Simulation summary

Formula & Symmetry & Theory & Calculated smallest direct gap [eV] & Calculated band gap with SOC [eV] \\
\hline
PbAlSbO$_6$ & P312 & HSE06 & 3.33 & 3.18 \\
RhAsSe & R-3 & HSE06 & 0.99 & 0.64 \\